A Ga atom (neighbours O at 1.82, 1.86 and 1.86 Å; H at 1.58 Å; nearest metal Zn at 3.13 Å; 1.58 Å from the defect) at an O vacancy holding one H (charge 0; as H on metal; the missing O was bonded to 1 In and 2 Ga; nearest metals Ga at 1.7 Å, In at 2.3 Å, Ga at 2.5 Å, Ga at 3.5 Å and Zn at 3.6 Å) in amorphous InGaZnO4 with a low mass density of 5.53 g cm⁻³ was studied in LAK on r²SCAN geometries (remark: a learned potential made the glass; it may ionize in a larger cell; this form is never the stable one in HSE06), where its s-orbital spin population in the atom's PAW sphere equals 0.005 electrons, its l = 1 projected spin population in the atom's PAW augmentation sphere equals 0.008 electrons and its d-orbital spin population in the atom's PAW sphere equals 0.002 electrons.